We ran r2SCAN+rVV10 on a polar Pca2_1 HfO2(001) slab between the (0001) faces of two ruthenium electrodes shorted together (8 cation planes thick, hcp Ru strained to fit the film, abrupt single-domain model, polarization counted from cubic fluorite, planes counted from the interface that the polarization points away from) (remark: not checked against measurements; the electrode is strained by up to 6.4%) and found that its polar cation–anion offset (out of plane, cation plane no. 2) is 0.29 Å, its polar cation–anion offset (out of plane, cation plane no. 3) is 0.30 Å, its polar cation–anion offset (out of plane, cation plane no. 4) is 0.31 Å, its polar cation–anion offset (out of plane, cation plane no. 5) is 0.31 Å, its polar cation–anion offset (out of plane, cation plane no. 6) is 0.31 Å and its polar cation–anion offset (out of plane, cation plane no. 7) is 0.33 Å.